We ran PBEsol ΔSCF on r2SCAN+rVV10 geometries on a surface O atom (bonded to Si, and to Al of the adsorbate; 0.3 Å below the adsorbate-free surface's top heavy atom) beside the adsorbed product of the step O-AlEt2* + NH3 → O-AlEt(NH2)* + C2H6 (earlier: AlEt3 monomer binds at O-H and loses Et as C2H6) on α-cristobalite SiO2(101) with 4.9 single silanols per nm² (coverage 0.61 per nm²) (remark: its lab check passed, but had no case like this; the product may have lower forms) and found that its O 1s BE (vs. E_vac of the adsorbate-free surface, one-point calibration to experiment) is 536.68 eV and its ΔBE(O 1s) vs. the substrate peak is -1.26 eV.
We ran r2SCAN+rVV10 on a vacuum-separated Hf0.5Zr0.5O2 (001) slab containing 8 cation planes and constructed from the non-centrosymmetric orthorhombic structure (space group Pca2_1) (polar axis c, Hf and Zr in alternate planes, with 2 H2O taken up on each face and 1 × (H⁺ taken off on the positive face and H⁺ added on the negative face) per 26 Å² cell) (remark: not checked against measurements; sensitive to the arrangement of H; the k-mesh can miss a band edge) and found that its ionisation energy EI on the P+ side is 6.01 eV, its ionization energy of the negative polar surface is 5.29 eV, its electron affinity of the positive polar surface is 1.67 eV, its electron affinity (negative polarization face) is 0.96 eV and its theoretical VBM–CBM gap (counting any surface states) is 4.33 eV.
We ran rev-vdW-DF2 on Ni2Si(100) (δ phase, Ni termination) with In on one top-plane Ni site (axes b < a < c, In relaxes off the site) (remark: this method missed its lab check on pure metals) and found that its segregation energy E_seg with respect to the same type of site at a depth of 4.4 Å (negative if this site is favoured) is -2.88 eV.
When a perovskite-type SrTiO3/LaAlO3 superlattice with (001) interfaces (1 and 1 cation planes in turn, stress-free, space group P4bm) is calculated with r2SCAN+rVV10 (remark: not checked against measurements), the relative contribution of O orbitals to the VB edge is 0.95 and the Ti-projected weight of the conduction band edge is 0.96.
We ran HSE06 on r2SCAN+rVV10 geometries on titanium-doped tetragonal-phase HfO2 (P42/nmc), doping level 3.12% of cation sites (stress-free, one quasi-random Hf31TiO64 cell) (remark: not checked against measurements) and found that its highest occupied level relative to that of the polar Pca2_1 phase, aligned at the anions is -0.16 eV and its E_CBM − E_CBM(polar Pca21 phase), aligned at the anions is 0.39 eV.
When oxygen at the silicon position (OSi) in cubic osmium monosilicide (OsSi) [Pm-3m] is calculated with r2SCAN + defect scattering theory (remark: not checked against measurements; spin-orbit coupling would change it), the residual resistivity per atomic percent in the dilute limit is 12.7 μΩ cm per at.%.
We ran ωB97M-V with measured sublimation enthalpies on the reaction RuCp2(g) + 2 HCHO(g) → Ru(s) + 5 C2H2(g) + 2 CO(g) + 2 H2(g) (remark: this method missed its lab check) and found that its reaction enthalpy at 298 K is 9.68 eV.
When SiOH* dissociation to OH* + Si* at the (321) surface of molybdenum is calculated with harmonic transition-state theory on RPBE//rev-vdW-DF2, the log₁₀ of the forward rate constant kf (s⁻¹) at 200 °C is 10.8, the log₁₀ of the forward rate constant kf (s⁻¹) at 300 °C is 11.1, the log₁₀ of the forward rate constant kf (s⁻¹) at 400 °C is 11.4 and the log10 of the reverse rate constant in s⁻¹ at 300 °C, per site at unit coverages is 2.4.